Calculated properties

| formula | space group | case | functional | result |
|---|---|---|---|---|
| trigonal PtBi2 | P31m, #157 | - | r2SCAN+rVV10 | magnetization M 0.00 μ_B/atom |
| CsGdO2 | P6_3/mmc, #194 | - | r2SCAN | largest local moment 6.87 μB; μ_0M_s 0.00 T; lowest energy among non-FM spin configurations, referenced to FM -4 meV per magnetic atom |
| Zn(OH)2 | P2_12_12_1, #19 | - | HSE06 | computed bandgap energy 4.91 eV |
| (0001) Rb2Sn2O3 surface | R-3m, #166 | - | vdW-DF-cx | valence band maximum below the vacuum level 2.81 eV |
| HO–Si–Si–CN dimer with one O atom inserted into the dimer bond | - | - | VASP (PBE, half hole) | N 1s core-level shift -0.90 eV; ΔEB(Si 2p) of the left atom 1.43 eV; Si 2p XPS shift of the right-hand atom 1.50 eV |
| 10 µm of 3C-Al3GaN4, doped to 2e15 cm⁻³ | - | - | Quantum ESPRESSO (PBE) | breakdown voltage 2270 V; log₁₀ of the tunnelling current density Jt at the breakdown voltage -11.3 A/cm²; electron drift velocity at the breakdown field 1.10 10⁷ cm/s; hole impact ionization threshold energy 3.97 eV |
| AgCdSb2O7 | R3m, #160 | - | r2SCAN | theoretical density 7.03 g/cm^3; energy relative to competing phases 8 meV/atom; atomisation energy per atom 3.92 eV per atom |
| BiIrWO6 | Pna2_1, #33 | Nb-for-W substitution | r2SCAN | RT width of the acceptor PL band 0.35 eV; total Huang-Rhys (HR) factor of the defect centre 3.8 |
| PtGaSi | R-3m, #166 | - | r2SCAN | heat of formation -0.57 eV per atom |
| Pd3Rh/Ir/Ru(0001) (ε = +2%) | - | - | RPBE with the computational hydrogen electrode | oxygen reduction reaction (ORR) overpotential 1.02 V; HER overpotential η_HER 0.13 V |
| 2H-CuScO2 | P6_3/mmc, #194 | O interstitial | r2SCAN | Eb of one added O atom 0.61 eV; effective volume of one added oxygen atom 0.6 Å^3; O-induced change in net cell magnetic moment (one atom added) 2 μB; magnitude of the volume change on inserting one O atom 0.6 Å^3 |
| GdO(OH) | P2_1/m, #11 | - | r2SCAN | cell volume per atom 11.6 Å³ per atom |